hydroxylated α-Al2O3(0001) (15.3 bridging OH/nm²), O atom (in a molecule with no bond to the surface; bonded to C; accepting 3 H bonds from O) of intact adsorbed hexafluoroacetylacetone (enol), coverage = 0.73/nm2 | r2SCAN ΔSCF on r2SCAN+rVV10 geometries (remark: its lab check passed, but had no case like this; at best metastable, as a reacted form is lower; less sure, as electrons probably drifted into a level that the hole pulls down; a charge-transfer final state, so the main line may lie higher) | binding energy Eb of the oxygen 1s level with respect to the vacuum level of the surface without adsorbates (calibrated to one measured line) 537.40 eV | O 1s BE shift from the substrate signal 3.16 eV | final-state relaxation term in BE(O 1s) − BE(substrate O 1s) -0.24 eV
amorphous HfO2 surface with OH at an areal density of 6.7 nm⁻², surface O atom (bonded to H and Hf, and to Zr of the adsorbate; donating an H bond to O; level with the adsorbate-free surface's top heavy atom) beside intact adsorbed ZrCp(NMe2)3, coverage = 0.84/nm2 | PBEsol ΔSCF on r2SCAN+rVV10 geometries (remark: its lab check passed, but had no case like this; one small patch, and a learned potential made the glass; a bond of the surface opens) | binding energy Eb of the oxygen 1s level with respect to the vacuum level of the surface without adsorbates (calibrated to one measured line) 535.36 eV | O 1s BE shift from the substrate signal 0.85 eV
amorphous SiO2 surface with Si-CH3 species at an areal density of 4.1 nm⁻², O atom (in a molecule with no bond to the surface; bonded to C and Hf) of intact adsorbed Hf(MeCp)2Me(OMe), coverage = 0.69/nm2 | r2SCAN ΔSCF on r2SCAN+rVV10 geometries (remark: its lab check passed, but had no case like this; one small patch, and a learned potential made the glass) | binding energy Eb of the oxygen 1s level with respect to the vacuum level of the surface without adsorbates (calibrated to one measured line) 535.65 eV | O 1s BE shift from the substrate signal -1.68 eV | initial-state contribution to the substrate-referenced oxygen 1s binding-energy shift -1.14 eV | final-state relaxation term in BE(O 1s) − BE(substrate O 1s) -0.54 eV
Ir(111), with a quarter layer of O in fcc hollows (2×2), O atom (in C4O4W; bonded to C; O-C 1.15 Å; one of 3 alike) of reacted W(CO)6 (split into C4O4W (on Ir and O) and 2 × CO (on Ir)), coverage 0.98 per nm² | PBEsol ΔSCF on r2SCAN+rVV10 geometries (remark: its lab check passed, but had no case like this; other products may be lower) | O 1s BE (vs. EF, one-point calibration to experiment) 531.81 eV
pristine TiN(100), O atom (bonded to C, and to Ti of the surface) of intact adsorbed acetic acid, coverage = 0.86/nm2 | RPBE ΔSCF on r2SCAN+rVV10 geometries (remark: its lab check passed, but had no case like this) | O 1s BE (vs. EF, one-point calibration to experiment) 532.52 eV
monoclinic HfO2(010) between TiN(001) electrodes with 7.5 more O per nm², O atom (bonded to 1 Ti at 1.78 Å and 1 Hf at 1.96 Å with an angle of 127°; 1.6 Å into the monoclinic HfO2(010) from the electrode's outer plane) in a stack | r2SCAN ΔSCF (remark: atoms' shifts narrowly missed their lab check; one small model of the interface; the oxide's binding energies are probably too high) | O 1s BE (vs. EF, calibrated to one measured line) 529.42 eV
amorphous HfO2 sandwiched between TaN(001) electrodes, O atom (bonded to 1 Ta at 2.12 Å and 3 Hf at 2.17 to 2.22 Å; 2.0 Å into the amorphous HfO2 from the electrode's outer plane) in a stack | r2SCAN ΔSCF (remark: atoms' shifts narrowly missed their lab check; one small model of the interface; the oxide's binding energies are probably too high) | O 1s BE (vs. EF, calibrated to one measured line) 531.63 eV
amorphous InGaZnO4 surface with OH at an areal density of 6.9 nm⁻², O atom (bonded to C and Si, and to Ga of the surface) of intact adsorbed Si(OEt)4, coverage = 0.86/nm2 | PBEsol ΔSCF on r2SCAN+rVV10 geometries (remark: its lab check passed, but had no case like this; one small patch, and a learned potential made the glass; the surface is metastable, as it has a lower form; partly dissociated, with a bond stretched by over 18%; a bond of the surface opens) | binding energy Eb of the oxygen 1s level with respect to the vacuum level of the surface without adsorbates (calibrated to one measured line) 536.62 eV | O 1s BE shift from the substrate signal 1.97 eV
bare Rh(111), O atom (in O2; bonded to O, and to 2 Rh of the surface) of reacted O3 (split into O (on Rh) and O2 (on Rh)), coverage 1.01 per nm² | r2SCAN ΔSCF on r2SCAN+rVV10 geometries (remark: other products may be lower) | O 1s BE (vs. EF, one-point calibration to experiment) 531.30 eV
hydroxylated monoclinic ZrO2(-111) surface (4.5 bridging OH/nm²), O atom (in C7H12NOZr; bonded to H and Zr, and to Zr of the surface) of the adsorbed product of the step O-Zr(C5H5)(NMe2)2* + H2O → O-Zr(C5H5)(NMe2)(OH)* + HNMe2 (earlier: ZrCp(NMe2)3 binds at O-H and loses NMe2 as HNMe2), coverage = 0.75/nm2 | PBEsol ΔSCF on r2SCAN+rVV10 geometries (remark: its lab check passed, but had no case like this; the product may have lower forms) | binding energy Eb of the oxygen 1s level with respect to the vacuum level of the surface without adsorbates (calibrated to one measured line) 536.68 eV | O 1s BE shift from the substrate signal 1.85 eV
clean (0001) surface of ruthenium, O atom (in Cl3MoO; bonded to Mo, and to Ru of the surface) of the adsorbed product of the step MoOCl4 → MoOCl3* + Cl*, coverage = 0.99/nm2 | RPBE ΔSCF on r2SCAN+rVV10 geometries (remark: its lab check passed, but had no case like this; the product may have lower forms) | O 1s BE (vs. EF, one-point calibration to experiment) 529.96 eV
clean Si-Co-Si trilayer-terminated CoSi2(111), O atom (in CHO; bonded to C, and to Si of the surface) of reacted HCOOH (split into OH (on Si) and CHO (on Co and Si)), coverage = 0.91/nm2 | PBEsol ΔSCF on r2SCAN+rVV10 geometries (remark: its lab check passed, but had no case like this; other products may be lower) | O 1s BE (vs. EF, one-point calibration to experiment) 531.84 eV